At the r²SCAN+rVV10 level, wurtzite Al0.75Sc0.25N doped with Zr (6.25% of cation sites), charge-compensated by cation vacancies (2.08% of cation sites) ((0001) thin film under +3% biaxial strain, one quasirandom Al32Sc12Zr3N48 supercell) (remark: not checked against measurements; linear only in small fields) shows an ε11^S (static, ⊥ c) of 10.23 and a low-frequency dielectric constant for E ∥ c, clamped cell of 28.78. According to hybrid DFT (HSE06), w-AlN:Sb with Sb at 25% of cation sites (relaxed lattice parameters and positions (zero stress), one Al36Sb12N48 SQS, no configurational averaging) has an ε11^S (static, ⊥ c) of 17.91 and a low-frequency dielectric constant for E ∥ c, clamped cell of 17.43. According to DFT-PBEsol, wurtzite AlN with Mg on 18.8% of the cation sites and compensating vacancies on 6.25% of the N sites (relaxed lattice parameters and positions (zero stress), one Al39Mg9N45 SQS, no configurational averaging) has an ε11^S (static, ⊥ c) of 8.67 and a low-frequency dielectric constant for E ∥ c, clamped cell of 10.91. According to DFT-PBEsol, Sr/Si co-substituted wurtzite GaN with cation-site fractions of 8.33% Sr and 8.33% Si (relaxed lattice parameters and positions (zero stress), one Ga40Sr4Si4N48 SQS, no configurational averaging) (remark: not checked against measurements) has an ε11^S (static, ⊥ c) of 11.12 and a low-frequency dielectric constant for E ∥ c, clamped cell of 12.94. According to hybrid DFT (HSE06), w-BeO:Zn with Zn at 16.7% of cation sites (relaxed lattice parameters and positions (zero stress), one Be40Zn8O48 SQS, no configurational averaging) (remark: not checked against measurements) has an ε11^S (static, ⊥ c) of 7.43, a low-frequency dielectric constant for E ∥ c, clamped cell of 8.36, an ε∞,⊥ of 3.08 and an optical dielectric constant along the c-axis of 3.14. At the r²SCAN+rVV10 level, w-Al0.75Sc0.25N:Gd with Gd at 4.17% of cation sites (relaxed lattice parameters and positions (zero stress), one Al34Sc12Gd2N48 SQS, no configurational averaging) shows an ε11^S (static, ⊥ c) of 9.46 and a low-frequency dielectric constant for E ∥ c, clamped cell of 12.48. According to DFT (r2SCAN), w-Al0.67Sc0.33N:La with La at 8.33% of cation sites ((0001) thin film under -3% biaxial strain, one quasirandom Al28Sc16La4N48 supercell) (remark: not checked against measurements) has an ε11^S (static, ⊥ c) of 11.28 and a low-frequency dielectric constant for E ∥ c, clamped cell of 13.86. According to DFT-PBEsol, wurtzite AlN with Gd on 33.3% of the cation sites ((0001) film at 0% biaxial strain, one quasi-random Al32Gd16N48 cell) (remark: not checked against measurements) has an ε11^S (static, ⊥ c) of 11.36 and a low-frequency dielectric constant for E ∥ c, clamped cell of 14.49. At the DFT (LDA) level, w-GaN:La with La at 16.7% of cation sites ((0001) thin film under -3% biaxial strain, one quasirandom Ga40La8N48 supercell) (remark: not checked against measurements) shows an ε11^S (static, ⊥ c) of 12.68 and a low-frequency dielectric constant for E ∥ c, clamped cell of 14.45. At the DFT (r2SCAN) level, w-AlN:La with La at 8.33% of cation sites ((0001) thin film under +3% biaxial strain, one quasirandom Al44La4N48 supercell) (remark: not checked against measurements) shows an ε11^S (static, ⊥ c) of 10.17 and a low-frequency dielectric constant for E ∥ c, clamped cell of 12.10. According to DFT (LDA), wurtzite AlN doped with Si (6.25% of cation sites), charge-compensated by cation vacancies (2.08% of cation sites) ((0001) thin film under -1% biaxial strain, one quasirandom Al44Si3N48 supercell) (remark: not checked against measurements) has an ε11^S (static, ⊥ c) of 8.11 and a low-frequency dielectric constant for E ∥ c, clamped cell of 9.54. At the DFT-PBEsol level, wurtzite GaN with Mg on 8.33% of the cation sites and Hf on 8.33% of the cation sites ((0001) film at +2% biaxial strain, one quasi-random Ga40Mg4Hf4N48 cell) (remark: not checked against measurements) shows an ε11^S (static, ⊥ c) of 11.12 and a low-frequency dielectric constant for E ∥ c, clamped cell of 13.43.